Simulation summary

BaGa4Al3 (P4/mmm, No. 123) / r2SCAN / cell length a: 4.715 Å / unit cell dimension c: 7.763 Å
ZnSnPAs (I212121, No. 24) / HSE06 / cell length a: 5.759 Å / lattice constant b: 5.786 Å / unit cell dimension c: 11.58 Å
wurtz-stannite Ag2CdGeS4, Fe replacing Ag, 1 out of 8 / r2SCAN / cell length a: 7.815 Å / lattice constant b: 7.022 Å / unit cell dimension c: 6.616 Å / mean dopant-site bond length (CN = 4): 2.338 Å / change in average atomic volume: -1.298 %
Pb4Sn3Se7 (C2/m, No. 12) / r2SCAN / cell length a: 7.477 Å / lattice constant b: 4.321 Å / unit cell dimension c: 24.85 Å
Nb3B4 (C2/m, No. 12), Cl replacing B (9-fold site), 1 out of 20 / r2SCAN / cell length a: 4.584 Å / lattice constant b: 14.39 Å / unit cell dimension c: 3.176 Å / mean dopant-site bond length (CN = 2): 2.280 Å / change in average atomic volume: 3.228 %
L12 CrPt3 (Pm-3m), Ta substituting for Pt, 1 in 24 / PBEsol / cell length a: 3.870 Å / mean dopant-site bond length (CN = 12): 2.727 Å / change in average atomic volume: 0.621 %
Sr2AlNbO6 (Fm-3m, No. 225), In replacing Al, 1 out of 4 / r2SCAN / cell length a: 7.880 Å / mean dopant-site bond length (CN = 6): 2.077 Å / change in average atomic volume: 3.595 %
CuHg2InS4 (Pmn21, No. 31), Pb replacing Cu, 1 out of 4 / r2SCAN / cell length a: 8.261 Å / lattice constant b: 7.149 Å / unit cell dimension c: 6.708 Å / mean dopant-site bond length (CN = 4): 2.825 Å / change in average atomic volume: 5.218 %
SrCa8Mg4 (C2/m), Hf substituting for Ca (14-fold site), 1 in 16 / r2SCAN / cell length a: 13.61 Å / lattice constant b: 11.90 Å / unit cell dimension c: 6.689 Å / mean dopant-site bond length (CN = 14): 3.725 Å / change in average atomic volume: -3.221 %
InAl5Sb6 (P3m1, No. 156), Ge replacing In, 1 out of 4 / r2SCAN / cell length a: 4.402 Å / unit cell dimension c: 21.63 Å / mean dopant-site bond length (CN = 4): 2.729 Å / change in average atomic volume: -0.370 %
LaMoO4F (C2/m, No. 12), N replacing O (site 1 of 3), 1 out of 16 / r2SCAN / cell length a: 9.989 Å / lattice constant b: 7.647 Å / unit cell dimension c: 7.159 Å / average distance from the impurity site to its closest neighbour: 1.816 Å / change in average atomic volume: 0.437 %
In2GaAlTe4 (C2, No. 5) / r2SCAN / cell length a: 9.170 Å / lattice constant b: 10.48 Å / unit cell dimension c: 7.246 Å / calculated density: 5.135 g/cc / mean NN distance: 2.803 Å / cell angle beta (conventional cell): 129.0 deg
Cs3K2AgSb2 (R-3m, No. 166), Au replacing Ag, 1 out of 4 / r2SCAN / cell length a: 6.262 Å / unit cell dimension c: 29.47 Å / mean dopant-site bond length (CN = 2): 2.681 Å / change in average atomic volume: -0.314 %
ordered Mg0.25Hg0.75Te (R3m, No. 160), Cd replacing Hg (site 2 of 3), dopant: Cd, 8.33% / r2SCAN / cell length a: 4.636 Å / unit cell dimension c: 45.19 Å / mean dopant-site bond length (CN = 4): 2.836 Å / change in average atomic volume: -0.055 %
InGa2As3 (Pmm2) / r2SCAN / cell length a: 4.100 Å / lattice constant b: 12.35 Å / unit cell dimension c: 5.826 Å
ZrIrCo4 (F-43m, No. 216), Zn replacing Co, 1 out of 16 / PBEsol / cell length a: 6.704 Å / mean dopant-site bond length (CN = 6): 2.403 Å / change in average atomic volume: 0.560 %
TiCrN2 (P-3m1, No. 164), Mn replacing Cr (site 1 of 2), 1 out of 12 / r2SCAN (remark: not the ground state) / cell length a: 2.986 Å / unit cell dimension c: 14.47 Å / mean dopant-site bond length (CN = 6): 2.141 Å / change in average atomic volume: 0.428 %
W2Ru3Ir3 (Pm, No. 6), Pd replacing Ir (site 3 of 3), 1 out of 12 / r2SCAN / cell length a: 5.463 Å / lattice constant b: 4.371 Å / unit cell dimension c: 5.481 Å / mean dopant-site bond length (CN = 12): 2.733 Å / change in average atomic volume: 0.078 %
W2V2S7Se (P1, No. 1) / rVV10 / cell length a: 3.233 Å / lattice constant b: 5.596 Å / unit cell dimension c: 12.75 Å
stannite Cu2CdSnSe4 (I-42m), P substituting for Cu, 1 in 10 / r2SCAN / cell length a: 5.864 Å / unit cell dimension c: 11.59 Å / mean dopant-site bond length (CN = 4): 2.617 Å / change in average atomic volume: 1.359 %
MoIr, (110)-cut slab, approx. thickness: 10 Å, orientation: {100} (parent cubic basis) / PBEsol / cell length a: 3.873 Å / lattice constant b: 3.878 Å / mean NN distance: 2.663 Å / z_max − z_min of the atomic positions: 7.553 Å
MgAgP (F-43m, No. 216) / HSE06 / cell length a: 6.110 Å / calculated density: 4.750 g/cc / mean NN distance: 2.646 Å / separation of the closest pair of atoms: 2.646 Å
TaNb2AsP2 (Imm2, No. 44) / r2SCAN / cell length a: 3.369 Å / lattice constant b: 3.370 Å / unit cell dimension c: 34.72 Å
LaPtPdIn (P-6m2, No. 187), Ag replacing Pt, 1 out of 8 / r2SCAN / cell length a: 4.659 Å / unit cell dimension c: 9.454 Å / mean dopant-site bond length (CN = 11): 3.068 Å / change in average atomic volume: 0.576 %